DFT results

Calculations on MnSO$_{4}$ [Cmcm] with MS2 yield a net moment of 0.8 μB/atom. Calculations on ZnNiPt$_{2}$ [I4/mmm] with DFT-r2SCAN yield a lattice constant a of 3.929 Å and a lattice constant c of 7.084 Å. Calculations on Co$_{2}$RhRb$_{2}$S$_{4}$ [Fmmm] with DFT-r2SCAN yield a largest spin moment on one atom of 1.187 μB. Calculations on SmCa$_{4}$B$_{3}$O$_{10}$ [Cm] with mBEEF yield a largest spin moment on one atom of 4.984 μB. Calculations on TiHfSe$_{4}$ [Imma] with MACE-MPA-0 (machine-learned potential) yield a shear modulus (Hill average) of 21.50 GPa, a Young's modulus (Hill average) of 52.76 GPa, a Poisson's ratio (Hill average) of 0.227, a longitudinal speed of sound in a polycrystal of 3.160 km/s, a transverse speed of sound in a polycrystal of 1.878 km/s and an elastic Debye temperature of 212.8 K. With DFT-r2SCAN, we obtain for Ni$_{4}$FeZr [F$\bar{4}$3m] an energy of formation of -0.3 eV/atom. Calculations on BaPbO3 [Imma] with DFT-HSE06 yield a theoretical widest gap near the Fermi level of 0.519 eV and a theoretical gap between filled and empty levels of 0.519 eV. With DFT (LDA), we obtain for $\mathrm{Vac_{Sb}}$ (q = 0) (site 1 of 3) in ScSb$_{3}$Se$_{6}$ [Cm] (supercell size: 30 atoms) a theoretical widest gap near the Fermi level of 0.532 eV and a theoretical gap between filled and empty levels of 0.000 eV. Calculations on Ga$_{4}$Ag$_{8}$Sr [C2/m] with DFT-HSE06 yield a density of states within about 0.4 eV of the Fermi level of 0.260 states/eV per atom. Calculations on GaAuCa$_{2}$(1 1 0) [P4/mmm] (slab thickness = 10.1 Å) with DFT-PBEsol yield a surface energy of 0.7 J/m2. Calculations on FeSbSe(0 1 0) [P2$_{1}$/c] (slab thickness = 12.1 Å) with DFT-HSE06 yield a theoretical smallest direct gap of 1.204 eV. Calculations on MnInF$_{3}$ [Ama2] with r2SCAN+rVV10 (remark: not the ground state; doubtful: it relaxed to a cell whose proportions differ from the given one's by over 8%) yield a mean electron mass of 0.57 m_e. With DFT-HSE06, we obtain for In$_{2}$AgSc$_{3}$ [P$\bar{3}$m1] a theoretical band gap of 0.0 eV. With SOGGA, we obtain for $\mathrm{Vac_{As}}$ (q = 0) (site 1 of 2) in Ca$_{8}$As$_{5}$S [I$\bar{4}$] (28-atom supercell, elemental reference states) (remark: doubtful: it includes the strain energy of another functional's geometry) a defect formation energy of 1.3 eV. With AM05, we obtain for $\mathrm{H_{i}}$ (q = 0) in Rb$_{2}$P$_{3}$ [Fmmm] (supercell size: 30 atoms) a net spin moment of the cell of 1 μB and a largest spin moment on one atom of 0.095 μB. With DFT-r2SCAN, we obtain for $\mathrm{Ni_{Fe}}$ in FeRuCaSi$_{2}$ [I$\bar{4}$m2] (substitution level 1/5) a lattice constant a of 3.968 Å, a lattice constant c of 10.28 Å, a mean distance from the doped site to its 4 nearest neighbours of 2.321 Å and a change in volume per atom of 0.748 %. With DFT (LDA), we obtain for Sc$_{6}$SeS$_{5}$ [C2/m] a density of states within about 0.4 eV of the Fermi level of 0.524 states/eV per atom. With TPSS, we obtain for a neutral Cu interstitial in In2Al4P5Sb [P3m1] (36-atom cell, from the pure elements) (remark: doubtful: it includes the strain energy of another functional's geometry) a defect formation energy of 1.7 eV. Calculations on $\mathrm{Cr_{V}}$ in CsCl-type RuV (substitution level 1/16) with DFT-r2SCAN yield a substitution energy of -0.5 eV. With DFT-r2SCAN, we obtain for Pb$_{3}$Zr$_{5}$Sb [P6$_{3}$/mcm] a lattice constant a of 8.907 Å and a lattice constant c of 6.055 Å. With DFT-PBEsol, we obtain for $\mathrm{Vac_{Se}}$ (q = 0) (site 2 of 2) in Zn$_{6}$S$_{2}$Se$_{3}$Te [P$\bar{4}$m2] (24-atom supercell, elemental reference states) a defect formation energy of 3.4 eV. With DFT-PBEsol, we obtain for a (10$\bar{1}$1) surface slab of MgB$_{2}$ (ca. 11 Å thick, outermost magnesium exchanged for gold) a work function of 4.7 eV. Calculations on SnLa$_{2}$SrO$_{6}$(0 0 1) [P2$_{1}$/c] (slab thickness = 12.0 Å) with DFT-PBEsol yield an electron affinity of 3.2 eV. Calculations on PdTiGe [P$\bar{6}$m2] with DFT-HSE06 (remark: doubtful: it includes the strain energy of another functional's geometry) yield an energy of formation of -0.7 eV/atom. With vdW-DF3-opt1, we obtain for Cu$_{3}$Li [Pm$\bar{3}$m] a density of states within about 0.4 eV of the Fermi level of 0.295 states/eV per atom. With DFT-r2SCAN, we obtain for GaAl$_{2}$CuIr$_{4}$ [Fmm2] a density of states within about 0.4 eV of the Fermi level of 0.357 states/eV per atom and an energy of mixing from Ir4CuGa3 and Ir4CuAl3 in the I4/mmm structure of 6.049 meV/atom. Calculations on Sn$_{2}$Zn$_{2}$Sr$_{3}$(0 1 0) [Immm] (slab thickness = 12.0 Å) with DFT-r2SCAN yield a mean distance to the nearest neighbour of 2.920 Å, a distance between the film's outermost nuclei of 9.852 Å and a shortest distance between two atoms of 2.409 Å. With DFT-HSE06, we obtain for Sn$_{4}$Pb$_{2}$S$_{3}$Se$_{3}$(1 1 0) [P2/m] (slab thickness = 3.6 Å) an ionization energy of 4.9 eV. Calculations on $\mathrm{Vac_{Pt}}$ (q = 0) in Pd$_{3}$PtSr$_{2}$ [R$\bar{3}$m] (supercell size: 24 atoms) with DFT-r2SCAN yield a mean outward shift of the defect site's first shell of neighbours of 0.015 Å and a largest shift of a host atom of 0.040 Å. Calculations on InNb$_{4}$C$_{2}$P [P$\bar{6}$m2] with DFT-PBEsol (remark: without LO-TO splitting) yield a top optical phonon of 635 cm-1. With DFT-HSE06, we obtain for ZnHg$_{2}$Cd$_{2}$Te$_{5}$(1 0 0) [I$\bar{4}$m2] (slab thickness = 9.1 Å) a surface energy of 0.2 J/m2. With evGW0@r2SCAN, we obtain for Ga$_{4}$NPAs$_{2}$ [P$\bar{4}$m2] a theoretical widest gap near the Fermi level of 0.621 eV and a theoretical gap between filled and empty levels of 0.621 eV.